Calculated properties

| formula | space group | system | theory | E_surf [J/m^2] |
|---|---|---|---|---|
| YPd2Si2 | I4/mmm | (100) surface, 12.3 Å film | r2SCAN+SOC | 1.70 |